Computed values

1. gas-phase electron-impact dissociative ionization SO(OH)2 + e⁻ → O⁺ + S(OH)2 + 2e⁻, parent molecule: sulfurous acid: ωB97M-V//ωB97X-D3(BJ) (remark: not checked against measurements) Eth (thermochemical, 0 K) 18.71 eV
2. amorphous In-Zn mixed oxide with a molar In-to-Zn ratio of 1:1, O atom (neighbours Zn at 1.92 Å (which has 4 O), Zn at 1.92 Å (4 O), In at 2.24 Å (5 O), In at 2.44 Å (6 O)), pristine, quenched model 2: r2SCAN meta-GGA (remark: not checked against measurements; a learned potential made the glass) O 1s XPS binding energy shift (initial-state approximation) referenced to the mean of all O sites in the defect-free film 0.12 eV
3. bare Cu(111) slab, reaction [C6H6N]* + HfCp(NMe2)3 → NMe2* + [C6H6N]Hf(C5H5)(NMe2)2 (HfCp(NMe2)3 = (cyclopentadienyl)tris(dimethylamido)hafnium) at a full inhibitor layer of aniline (bound by aniline → C6H6N* + ½ H2; 5.4 per nm²), 1.48 nm² surface unit cell, gas-phase pressure of 10 Pa: transition-state theory on r²SCAN+rVV10 (remark: not checked against measurements; a surface atom is drawn up, over an unknown barrier; an inhibitor lifts off the surface, over an unknown barrier; from a constrained structure, not a true saddle; with estimated vibrations) Arrhenius activation energy referenced to the adsorbed state at 250 °C 3.00 eV, log10 of the pre-exponential factor for the reaction from the adsorbed state in s⁻¹ at 250 °C 12.7, base-10 logarithm of the unimolecular rate constant from the adsorbed state in s⁻¹ at 250 °C -16.2, log10 of the reaction probability per surface collision at 250 °C -30.3
4. gaseous AlH(NHMe)⁻, singlet, anion of: hydrido(methylamido)aluminium: ωB97X-D3(BJ) zero-point vibrational energy 1.591 eV, lowest normal-mode frequency (harmonic) 166 cm-1, highest vibrational frequency in the harmonic approximation 3593 cm-1
5. Ir3ScB [Pm-3m]: r²SCAN + Boltzmann transport with electron-phonon scattering (remark: this method missed its lab check) resistivity due to electron-phonon scattering at 295 K 28.0 μΩ-cm, carrier mean free path of the electrons at 295 K, as the ρλ product over the electron-phonon resistivity 5.02 nm
6. gaseous YCl3(NH3), name: amminetrichloroyttrium: binary-encounter-Bethe (BEB) theory on Hartree-Fock orbitals with an ωB97M-V threshold (remark: not checked against measurements; Hartree-Fock's electronic state may differ from DFT's) σ_max (total electron-impact ionization) 16.1 Å², electron ionization (EI) cross-section peak energy 71 eV
7. bare Rh(111), F atom (bonded to 2 Rh of the surface) of reacted ClF3 (split into Cl (on Rh) and 3 × F (on Rh)), coverage 1.01 per nm²: RPBE ΔSCF on r²SCAN+rVV10 geometries (remark: not checked against measurements; other products may be lower) F 1s CLS w.r.t. site-averaged Cl-bound F in ClF3(g) (adsorbate-free surface WF added) -5.52 eV
8. the gas-phase silylation CuCl + SiH4 → Cu(SiH3) + HCl: transition-state theory with Eckart tunneling on CCSD(T)//ωB97X-D3(BJ) (remark: not checked against measurements; its basis overbinds saddles with such heavy atoms, so the barrier is probably too low) log10 rate constant (cm3 molecule-1 s-1, 100 °C, high-P limit) -23.3, log10 rate constant (cm3 molecule-1 s-1, 200 °C, high-P limit) -20.8, log10 rate constant (cm3 molecule-1 s-1, 300 °C, high-P limit) -19.2, log10 rate constant (cm3 molecule-1 s-1, 400 °C, high-P limit) -18.0
9. O at the Ir/β-Si3N4 coincidence phase boundary, (111) plane of Ir against (0001) plane of β-Si3N4, 1 solute per 1.60 nm², 25:3 surface unit cell match, twist angle 30°, Si3N4 strain 3.2% and 3.2%: DFT (PBEsol) (remark: the same calculation in r2SCAN missed its lab check; an idealized interface, with no sites tried inside the Si3N4; includes a transfer of charge that parted faces wouldn't have) Δ(2γ_int) per solute atom in the Rice-Wang model, solute on the Si3N4 fracture surface (negative = embrittling) 0.98 eV
10. gaseous Nb(OEt)2⁺, triplet, cation of: diethoxoniobium: PBE0-D3(BJ)//ωB97X-D3(BJ) (remark: the singlet is spin-contaminated, so the true gap is probably about twice this) electronic energy of the singlet state with respect to the triplet state 0.40 eV
11. Si3H8* on Si-terminated Mo3Si(110): optB88-vdW//rev-vdW-DF2 (remark: the same calculation in rev-vdW-DF2 missed its lab check) adsorption energy, with more negative values meaning stronger binding -1.95 eV, E_f (vs. SiH4(g), H2(g)) -1.76 eV
12. polar Pca2₁ ZrO2 with cation-site fractions of 6.25% Sr and 6.25% Mo, stress-free, Zr28Sr2Mo2O64 SQS supercell, one configuration: r²SCAN+rVV10 mean Born effective charge on Sr atoms 2.64 e, mean Born effective charge on Zr atoms 5.42 e, mean Born effective charge on Mo atoms 6.41 e, mean Born effective charge on O atoms -2.65 e